Ga$_3$Al$_2$As$_2$Sb$_3$ (space group R3m, #160) was studied in SevenNet-0 (machine-learned potential), where its compression modulus equals 49 GPa.